DFT results

Crystal; Symmetry; Functional; Spin magnetization [T]
Fe-Rh compound Fe4Rh3; I4/mmm, No. 139; r2SCAN + spin-orbit coupling; 1.91
V6AlP; Pm-3; r2SCAN + spin-orbit coupling; 0.14
Rh2PdSn; Fm-3m; r2SCAN + spin-orbit coupling; 0.13
FeCo5Ge3 (iron cobalt germanide); P6_3/mcm, No. 193; r2SCAN + spin-orbit coupling; 0.50
Sc-Fe-Co compound Sc3Fe7Co2; R-3m, No. 166; r2SCAN + spin-orbit coupling; 1.22
Fe-Pd-Cu compound Fe2Pd3Cu3; Immm, No. 71; r2SCAN + spin-orbit coupling; 0.73
Mn2Sc2O7; Fd-3m; r2SCAN + spin-orbit coupling; 0.63
Fe-Ni-Sn compound Fe4Ni15Sn; P4/mmm, No. 123; r2SCAN + spin-orbit coupling; 1.15